SiO2 on Si3N4, N atom (bonded to 1 N at 1.33 Å and 2 Si at 1.78 to 1.82 Å; 3.4 Å from the defect's centre; 3.0 Å into the amorphous Si3N4 from the interface) at interstitial O (charge +1; spin moment 1 μB; 0.6 Å into the amorphous Si3N4 from the interface) in a stack | HSE06 (remark: one small model of the interface) | ground-state intrinsic atomic orbital (IAO) charge on the nitrogen atom -0.54 e
pseudomorphic Al0.25Ga0.75N/GaN(0001), N atom (bonded to 4 Ga at 1.93 to 1.97 Å; 3.2 Å from the defect's centre; 4.2 Å into the GaN from the interface at the Ga face (0001) of GaN) at an N vacancy (charge +1; 4.2 Å into the GaN from the interface at the Ga face (0001) of GaN) in a stack | HSE06 (remark: one small model of the interface; the alloy is an ordered stand-in) | ground-state intrinsic atomic orbital (IAO) charge on the nitrogen atom -0.84 e
amorphous Al2O3 film on amorphous In3GaZn2O8, added N atom (bonded to 1 Al at 1.80 Å, 1 Ga at 1.91 Å and 1 In at 2.10 Å; 0.1 Å into the amorphous In3GaZn2O8 from the interface) at an O vacancy with added N (charge -1; 0.1 Å into the amorphous In3GaZn2O8 from the interface) in a stack | HSE06 (remark: one small model of the interface) | ground-state intrinsic atomic orbital (IAO) charge on the nitrogen atom -1.04 e
Al2O3 on Al0.25Ga0.75N(0001), N atom (bonded to 3 Ga at 1.86 to 1.88 Å; 0.0 Å from the defect's centre; 1.0 Å into the Al0.25Ga0.75N from the interface at the N face (000-1) of Al0.25Ga0.75N) at an N dangling bond (backed by three Ga) (charge -1; 1.0 Å into the Al0.25Ga0.75N from the interface at the N face (000-1) of Al0.25Ga0.75N) in a stack | HSE06 (remark: one small model of the interface; the glass has partly ordered) | ground-state intrinsic atomic orbital (IAO) charge on the nitrogen atom -0.91 e